{"compound": "HfTi5Zr2O2", "space_group": "I4/mmm", "method": "DFT (r2SCAN)", "formation enthalpy [eV/atom]": -1.14}
{"compound": "Bi2Se3O10", "space_group": "C2/c, monoclinic", "method": "TPSS", "remark": "doubtful: it includes the strain energy of another functional's geometry", "formation enthalpy [eV/atom]": -0.92}
{"compound": "WSSe", "space_group": "Pmma, orthorhombic", "method": "PET-OMat-S (machine-learned potential)", "remark": "doubtful: it includes the strain energy of another functional's geometry", "formation enthalpy [eV/atom]": -0.67}
{"compound": "IrNiAg5", "space_group": "Cm", "method": "DFT (LDA)", "remark": "doubtful: it includes the strain energy of another functional's geometry", "formation enthalpy [eV/atom]": 0.29}
{"compound": "Cs2PdTeSe", "space_group": "Pmc21, orthorhombic", "method": "vdW-DF3-opt1", "formation enthalpy [eV/atom]": -0.90}
{"compound": "Ti12Sn3Pb", "space_group": "Imm2, orthorhombic", "method": "DFT-PBEsol", "formation enthalpy [eV/atom]": -0.30}
{"compound": "SrCuCl4", "space_group": "I4/mcm, tetragonal", "method": "DFT-PBEsol", "formation enthalpy [eV/atom]": -1.50}
{"compound": "TiSn2S2Te2Se2", "space_group": "C2/m, monoclinic", "method": "r2SCAN+D3(BJ)", "formation enthalpy [eV/atom]": -0.59}
{"compound": "Ni3C", "space_group": "R-3c", "method": "hybrid DFT (HSE06)", "formation enthalpy [eV/atom]": 0.12, "experiment": "Ni3C (hexagonal, R-3c): formation enthalpy = 36 kJ/mol (298 K)"}
{"compound": "MgZr3", "space_group": "Pmmn, orthorhombic", "method": "hybrid DFT (HSE06)", "remark": "doubtful: it includes the strain energy of another functional's geometry", "formation enthalpy [eV/atom]": 0.06}
{"compound": "marcasite-type PtBi2", "method": "DFT (LDA)", "remark": "doubtful: it includes the strain energy of another functional's geometry", "formation enthalpy [eV/atom]": -0.24}
{"compound": "FrNa2Cu3P2", "space_group": "R-3m, rhombohedral", "method": "PET-MAD-S 1.6 (machine-learned potential)", "formation enthalpy [eV/atom]": -0.39}
{"compound": "Ti4Fe", "space_group": "I4/m, tetragonal", "method": "MS-PBEl", "remark": "doubtful: it includes the strain energy of another functional's geometry", "formation enthalpy [eV/atom]": -0.14}
{"compound": "HfZr2NbS8", "space_group": "C2/m", "system": "sheet, 1 layer", "method": "r2SCAN+D3(BJ)", "formation enthalpy [eV/atom]": -1.60}
{"compound": "C40 TiSi2", "space_group": "P6222, hexagonal", "method": "DFT (LDA)", "formation enthalpy [eV/atom]": -0.65, "experiment": "TiSi2 (orthorhombic, Fddd): formation enthalpy = -42.9 kcal/mol"}
{"compound": "Au3Cu2", "space_group": "Immm, orthorhombic", "method": "DFT-PBEsol", "formation enthalpy [eV/atom]": -0.04}
{"compound": "Mg2Cd3S4Te", "space_group": "I-4m2, tetragonal", "method": "DFT-PBEsol", "formation enthalpy [eV/atom]": -0.88}
{"compound": "Cs2Pb2I3Br3", "space_group": "Pmc21, orthorhombic", "method": "DFT-PBEsol", "formation enthalpy [eV/atom]": -1.31}
{"compound": "SiGe", "space_group": "P21, monoclinic", "method": "mBEEF", "remark": "doubtful: it includes the strain energy of another functional's geometry", "formation enthalpy [eV/atom]": 0.24}
{"compound": "CsFeF4", "space_group": "Pbcm, orthorhombic", "method": "WC", "remark": "not the ground state; doubtful: it includes the strain energy of another functional's geometry", "formation enthalpy [eV/atom]": -2.38}
{"compound": "TiW", "space_group": "Cmme, orthorhombic", "method": "DFT-PBEsol", "formation enthalpy [eV/atom]": 0.02}
{"compound": "V2MoB4", "space_group": "Immm, orthorhombic", "method": "OFR2", "remark": "doubtful: it includes the strain energy of another functional's geometry", "formation enthalpy [eV/atom]": -0.68}
{"compound": "ZrCo2P2", "space_group": "I4/mmm, tetragonal", "method": "MACE-MPA-0 (machine-learned potential)", "formation enthalpy [eV/atom]": -0.91}
{"compound": "Hf5TaFe4", "space_group": "P4/mmm", "method": "optB88-vdW", "remark": "doubtful: it includes the strain energy of another functional's geometry", "formation enthalpy [eV/atom]": -0.25}
{"compound": "Ga2PSb", "space_group": "Pmc21, orthorhombic", "method": "BEEF-vdW", "formation enthalpy [eV/atom]": -0.24}
{"compound": "V3Te2", "space_group": "I4/mmm, tetragonal", "system": "two-dimensional crystal, 1 ML", "method": "r2SCAN+rVV10", "remark": "doubtful: it includes the strain energy of another functional's geometry", "formation enthalpy [eV/atom]": -0.18}
{"compound": "AcHO2", "space_group": "P21/m", "method": "BEEF-vdW", "formation enthalpy [eV/atom]": -2.61}
{"compound": "Mg3ZnS2Se2", "space_group": "Pm", "method": "PET-OMat-S (machine-learned potential)", "formation enthalpy [eV/atom]": -1.17}
{"compound": "Ba5Ta2Nb2O15", "space_group": "P3m1", "method": "r2SCAN+rVV10", "remark": "doubtful: it includes the strain energy of another functional's geometry", "formation enthalpy [eV/atom]": -3.32}
{"compound": "Y3AuAl3Si2", "space_group": "P-62m, hexagonal", "method": "SevenNet-l3i5 (machine-learned potential)", "formation enthalpy [eV/atom]": -0.76}
{"compound": "Pb2HfZrO6", "space_group": "R-3, rhombohedral", "method": "hybrid DFT (HSE06)", "formation enthalpy [eV/atom]": -2.62}
{"compound": "Gd2Ge2O7", "space_group": "C2/m, monoclinic", "method": "SCAN+rVV10", "remark": "doubtful: it includes the strain energy of another functional's geometry", "formation enthalpy [eV/atom]": -2.83}